Simulation summary

We ran r²SCAN on Ga$_4$SnBi in F-43m, no. 216 and found that its computed band gap with spin-orbit coupling is 0.00 eV.

When Mg$_3$Pt$_2$Zn in Cmmm, no. 65 is calculated with r²SCAN, the computed band gap with spin-orbit coupling is 0.00 eV.

When Pd$_5$GaBi in P4/mmm, no. 123 is calculated with HSE, the computed band gap with spin-orbit coupling is 0.00 eV.

We ran HSE on Sr$_2$InBi$_2$ in Cmc2$_1$, no. 36 and found that its computed band gap with spin-orbit coupling is 0.00 eV.

When Ba$_3$Zn$_2$Bi$_2$Sb$_2$ in C2/m, no. 12 is calculated with r²SCAN+rVV10, the computed band gap with spin-orbit coupling is 0.00 eV.

We ran r²SCAN on Ta12O29(AsO4) in C2 and found that its computed band gap with spin-orbit coupling is 0.00 eV.

When MgCoIrSn in F-43m, no. 216 is calculated with r²SCAN, the computed band gap with spin-orbit coupling is 0.00 eV.

When La$_2$Pd$_4$InSb$_3$ in P-4m2, no. 115 is calculated with HSE, the computed band gap with spin-orbit coupling is 0.00 eV.

We ran r²SCAN on Hf$_6$SnSb$_2$ in P-62m, no. 189 and found that its computed band gap with spin-orbit coupling is 0.00 eV.

When La6Si2Te3S in C2/m is calculated with HSE, the computed band gap with spin-orbit coupling is 0.00 eV.

We ran r²SCAN on K$_2$YbHgF$_6$ in C2, no. 5 and found that its computed band gap with spin-orbit coupling is 0.00 eV.

We ran r²SCAN on TiPtGa in P6$_3$/mmc, no. 194 and found that its computed band gap with spin-orbit coupling is 0.00 eV.